With PET-OMAD-S (machine-learned potential), we obtain for a neutral V_{Te} center (5-fold site) in YTe2 (P4/nmm) (supercell size: 24 atoms, chemical potential limit: Y-rich) a formation energy of 0.98 eV.
With PBEsol+D3(BJ), we obtain for a neutral He interstitial in MgTe (Imm2) (under +0.5% of biaxial strain in the (110) plane, 32-atom cell, Mg-rich) (remark: doubtful: it includes the strain energy of another functional's geometry) a formation energy of 0.26 eV.
Calculations on a neutral Au-on-Y antisite in Y3AuAl3Si2 (P31m) (54-atom cell, from the pure elements) with MACE-MPA-0 (machine-learned potential) yield a formation energy of 2.07 eV.
With r2SCAN, we obtain for a neutral Ti vacancy in TiAgAl2 (P4/mmm) (32-atom cell, from the pure elements) a formation energy of 2.02 eV.
With PET-OMat-S (machine-learned potential), we obtain for a neutral Ca_{Ag} center (site 2 of 5) in Ca2Ag7Al3 (P2/m) (vs. pure elements, 24 atoms/cell) a formation energy of 0.45 eV.
With r2SCAN, we obtain for a neutral V_{Ta} center (site 3 of 3) in Ta5Mo3 (P4/mmm) (supercell size: 32 atoms, chemical potential limit: Mo-rich) a formation energy of 4.14 eV.
With HSE06, we obtain for a neutral Ga_{i} center in ZnGa2SSe3 (P1) (vs. pure elements, 35 atoms/cell) (remark: doubtful: it includes the strain energy of another functional's geometry) a formation energy of 2.88 eV.
With PBEsol, we obtain for a neutral Si vacancy (site 5 of 6) in SnGeSi6 (P3m1) (32-atom cell, from the pure elements) a formation energy of 1.57 eV.
Calculations on a neutral V_{S} center (site 2 of 3) in Ba2HgS3 (Pnma) (vs. pure elements, 48 atoms/cell) with HSE06 yield a formation energy of 2.04 eV.
Calculations on a neutral V_{Pd} center in Pd2AuSn (P4/mmm) (vs. pure elements, 32 atoms/cell) with HSE06 (remark: doubtful: it includes the strain energy of another functional's geometry) yield a formation energy of 1.17 eV.
With PBEsol, we obtain for a neutral V_{As} center (site 3 of 5) in In4Ga2PAs5 (Pm) (vs. pure elements, 24 atoms/cell) a formation energy of 2.29 eV.
With PET-OMAD-S (machine-learned potential), we obtain for a neutral In_{Y} center in Y3PdIn5 (P31m) (vs. pure elements, 27 atoms/cell) a formation energy of 1.94 eV.
With MS1, we obtain for a neutral V_{Ge} center in CrGeO4 (I4_1md) (vs. pure elements, 36 atoms/cell) (remark: doubtful: it includes the strain energy of another functional's geometry) a formation energy of 8.60 eV.
Calculations on a neutral Te vacancy (site 3 of 3) in Pb4SnSe2Te3 (Imm2) (30-atom cell, from the pure elements) with HSE06 yield a formation energy of 2.18 eV.
Calculations on a neutral Ni_{Si} center (8-fold site) in Co4NiSi5 (P4/m) (vs. pure elements, 30 atoms/cell) with HSE06 (remark: doubtful: it includes the strain energy of another functional's geometry) yield a formation energy of -2.01 eV.
With BEEF-vdW, we obtain for a neutral V_{Ti} center (site 2 of 2) in ordered Zr0.5Ti1.5N (Amm2) (vs. pure elements, 24 atoms/cell) (remark: doubtful: it includes the strain energy of another functional's geometry) a formation energy of 3.78 eV.